Calculated properties

Rh4CuZnGa2 [P4/mmm], neutral Rh-on-Zn antisite defect, 32-site supercell, all Δμ = 0 relative to the elemental phases by HSE06 (remark: doubtful: it includes the strain energy of another functional's geometry) => formation energy 1.92 eV
Zr2NbCN2 [I4/mmm], neutral Nb vacancy, 30-atom cell, from the pure elements by HSE06 (remark: doubtful: it includes the strain energy of another functional's geometry) => formation energy 3.42 eV
Ba3Nb2S7 [I4/mmm], neutral S vacancy (site 1 of 3), 24-site supercell, all Δμ = 0 relative to the elemental phases by PBEsol => formation energy 2.56 eV
Cu6InO8Cl [Fm-3m], neutral He interstitial, 32-site supercell, all Δμ = 0 relative to the elemental phases by PBEsol => formation energy 0.90 eV
Mo6BiSe8 [R-3], neutral Mo vacancy, 30-site supercell, all Δμ = 0 relative to the elemental phases by PBEsol => formation energy 2.25 eV
Y2ZnAl [Amm2], neutral native Y interstitial, 24-site supercell, all Δμ = 0 relative to the elemental phases by BEEF-vdW (remark: doubtful: it includes the strain energy of another functional's geometry) => formation energy 2.29 eV
Cd5Zn2S7 [Cm], neutral Cd vacancy (site 3 of 5), 28-site supercell, all Δμ = 0 relative to the elemental phases by PBEsol+D3 (remark: doubtful: it includes the strain energy of another functional's geometry) => formation energy 4.30 eV
Pt3TeS2Se3 [Cm], neutral S-on-Se antisite (site 3 of 3), 27-atom cell, from the pure elements by rVV10 => formation energy -0.17 eV